Computed values

Compound, Space group, Theory, Remark, Formation energy [eV per atom]
ScGaAl2N4, "R3m, no. 160", LAK, doubtful: it includes the strain energy of another functional's geometry, -1.3
Cs2CdZn2O4, C2/m, MACE-MPA-0+D3(BJ) (machine-learned potential), -, -1.4
ScGe2TaO8, "I-4, no. 82", r2SCAN+D3(BJ)-ATM, -, -2.6
Sr2BeP2, Cmc21, PBEsol, -, -0.9
ordered In0.75Ga0.25P, "P3m1, no. 156", LDA, -, -0.2
AgZnGaAl2, "I4mm, no. 107", PBEsol, -, 0.1
Mn2Pt3Cu, "P4/mmm, no. 123", BEEF-vdW, -, -0.4
SrPdZn4, "P-6m2, no. 187", PBEsol, -, -0.4